Simulation summary

Crystal; Space group; System; Theory; Remark; Electron effective mass m* [m_e]
LaLuTa2O8; No. 5; -1% equibiaxial strain in (001); GGA-PBE; doubtful; 1.56
ordered In0.375Ga0.625Se; -; sheet, -2% in-plane biaxial strain; GGA-PBE; -; 0.17
alpha-TeO2; -; -; GGA-PBE; -; 0.80
TiSiO4; No. 3; -; GGA-PBEsol; doubtful; 5.16